With r²SCAN, we obtain for an O atom (bonded to 1 In and 2 Ga; 3.60 Å from the defect) at an O vacancy holding one H (charge +1; as H on metal; the missing O was bonded to 3 In and 1 Ga; nearest metals Ga at 1.9 Å, In at 2.2 Å, In at 2.4 Å, In at 2.6 Å and Ga at 3.6 Å) in a-InGaZnO4 (remark: such values missed their lab check; a learned potential made the glass) an electric quadrupole coupling constant C_Q of the O-17 nucleus of 5.43 MHz and an asymmetry parameter of the nuclear quadrupole interaction of 0.33.
With DD-r2SCAN, we obtain for the O–O complex (O(i)–O(i)) in ordered Hf0.5Zr0.5O2 (No. 7) (ordered alloy, ground-state structure in each charge state) (remark: not checked against measurements) a relaxation volume ΔV_rel of the 0 charge state of 11.9 Å³, a dE_f/dε for biaxial strain in the (001) plane, tension positive, q = 0 of -102 meV/% and a strain coefficient of the formation energy for uniaxial stress along [100], tension positive, charge state q = 0 of -60 meV/%.